Crystal, Case, Functional, Remark, Segregation energy from the same sort of site in bulk NiSi (negative if bound) (most stable site) [eV]
N interstitial at the (011) twin boundary of MnP-type NiSi, with 1.51 solute atoms per square nanometre, GGA-PBEsol, not checked against measurements, -0.27